| Formula | Space group | Case | Functional | Result |
|---|---|---|---|---|
| Ga1 In1 O4 Zn1 | R3m | vanadium atom occupying an In lattice site, ordered host, defect in charge state +2 | r2SCAN meta-GGA | interatomic separation r(V-O) for the 3 O atoms closest to V 1.79 Å; radial force constant kr between V and each of its 3 nearest O neighbours 12.8 eV/Å²; distance from V to each of its 4th through 6th closest O neighbors 2.12 Å; bond-stretching force constant k between V and its 4th through 6th closest O atoms -1.5 eV/Å² |
| O1 Zn1 | - | vanadium atom occupying a Zn lattice site, in the q = +3 charge state | DFT (PBEsol) | distance between V and its nearest O neighbour 1.74 Å; bond-stretching force constant k between V and its nearest O neighbor 22.5 eV/Å²; vanadium–oxygen separation for the 2nd through 4th closest neighboring oxygen atoms 1.75 Å; bond-stretching force constant between vanadium and each of its 2nd to 4th closest oxygen atoms 21.2 eV/Å² |